Calculated properties

Heusler YCu2In (Fm-3m); r2SCAN; Cu–In nearest-neighbor distance 2.86 Å; Y–Cu nearest-neighbor distance 2.86 Å
BaPd$_{3}$Si$_{2}$ (C2/m, monoclinic); r2SCAN; volume-normalised absorption cross-section of a small spherical particle in water over 400–700 nm 28 μm²/μm³; volume-normalised absorption cross-section of a small spherical particle in water over 700–1350 nm 5.3 μm²/μm³